Calculated properties

formula, symmetry, case, theory, result
Fr6H2BrCl3, Cm, -, r2SCAN, "lowest optical-branch frequency at the BZ center (negative for an imaginary mode) 20.41 cm⁻¹; ε∞ (isotropic average) 2.621; n_avg (long-wavelength limit, mean over directions) 1.619"
YZn4Ag, F-43m, -, r2SCAN, V/N 17.1 Å³/atom
NbVF6, I4/mmm, +0.5% uniaxial strain along [110], r2SCAN, calculated band gap 0.57 eV
RbAgMg2Sb2, P4mm, -, revTPSS, calculated band gap 0.00 eV